Calculated properties

crystal & system & functional & remark & result \\
\hline
non-crystalline InGaZnO4 & Zn atom (bonded to 4 O at 1.99 to 2.03 Å), undefected host, quenched structure no. 7 & HSE06 on r²SCAN geometries & such values missed their lab check; a learned potential made the glass & C_Q(⁶⁷Zn) -13.9 MHz \\
amorphous In-Ga-Zn oxide (In:Ga:Zn = 1:1:2) & Zn atom (bonded to 4 O; 3.93 Å from the defect) at interstitial H (charge -1; as a hydroxyl; nearest metals Ga at 2.3 Å, Zn at 2.4 Å, Zn at 2.5 Å, Zn at 2.5 Å and In at 3.1 Å) & LAK on r²SCAN geometries & such values missed their lab check; a learned potential made the glass; it may ionize in a larger cell; metals trap two of the electrons, and in HSE06 such forms are almost never as stable as charge +1 & C_Q(⁶⁷Zn) 22.3 MHz \\
amorphous indium gallium zinc oxide with an atomic ratio of In:Ga:Zn = 2:1:2 & Zn atom (bonded to 4 O at 1.98 to 2.03 Å), undefected host, quenched structure no. 2 & r²SCAN with semicore states & such values missed their lab check; a learned potential made the glass & C_Q(⁶⁷Zn) 36.9 MHz \\
amorphous indium gallium zinc oxide with an atomic ratio of In:Ga:Zn = 4:2:3 & Zn atom (bonded to 4 O at 1.90 to 2.04 Å), undefected host, quenched structure no. 6 & HSE06 on r²SCAN geometries & such values missed their lab check; a learned potential made the glass & C_Q(⁶⁷Zn) 19.3 MHz \\
amorphous oxide of In and Zn in the atomic ratio 1:3 & Zn atom (bonded to 4 O; 3.57 Å from the defect) at interstitial H (charge -1; as H on metal; nearest metals Zn at 1.7 Å, Zn at 1.7 Å, Zn at 2.6 Å, In at 3.0 Å and Zn at 3.1 Å) & DFT-r2SCAN & such values missed their lab check; a learned potential made the glass; usually not the lowest form at this charge; includes a lasting rearrangement of the glass; the sign means little, as η is near 1 & C_Q(⁶⁷Zn) 13.4 MHz; EFG asymmetry parameter η 0.96 \\
amorphous indium gallium zinc oxide with an atomic ratio of In:Ga:Zn = 1:3:6 & Zn atom (bonded to 4 O; 2.46 Å from the defect) at interstitial H (charge +1; as a hydroxyl; nearest metals Zn at 2.4 Å, Zn at 2.5 Å, Zn at 2.7 Å, Ga at 2.9 Å and In at 2.9 Å) & LAK on r²SCAN geometries & such values missed their lab check; a learned potential made the glass & C_Q(⁶⁷Zn) 14.1 MHz \\